{"compound": "MgNi2Pt9", "space_group": "No. 123", "method": "r²SCAN", "Drude plasma energy ħΩ_p [eV]": 4.17, "RMS Fermi velocity [×10⁵ m/s]": 3.09, "ρ0λ product [×10⁻¹⁶ Ω m²]": 9.63, "plasma frequency along the direction where it is lowest [eV]": 3.54, "ħω_p (max) [eV]": 4.45, "ρλ product along the best axis [×10⁻¹⁶ Ω m²]": 8.43}
{"compound": "Ni4PdCu7", "space_group": "No. 2", "method": "r²SCAN", "electronic density of states at the Fermi level N(EF) [per eV per atom]": 0.69}
{"compound": "Li3MnV4O12", "space_group": "P1", "method": "r²SCAN+U", "electron occupation of the 3d subshell per manganese atom": 5.1, "DOS-weighted average of E − E_VBM over occupied Mn 3d states [eV]": -3.66, "electron occupation of the 3d subshell per vanadium atom": 2.9, "DOS-weighted average of E − E_VBM over occupied V 3d states [eV]": -5.50, "electron occupation of the 2p subshell per oxygen atom": 4.9, "DOS-weighted average of E − E_VBM over occupied O 2p states [eV]": -4.72}
{"compound": "YAg2Zn3", "space_group": "No. 191", "method": "r²SCAN", "electron occupation of the 4d subshell per yttrium atom": 2.5, "occupied Y 4d band centre relative to EF [eV]": -2.02, "electron occupation of the 4d subshell per silver atom": 9.8, "occupied Ag 4d band centre relative to EF [eV]": -5.46, "electron occupation of the 3d subshell per zinc atom": 10, "occupied Zn 3d band centre relative to EF [eV]": -7.50}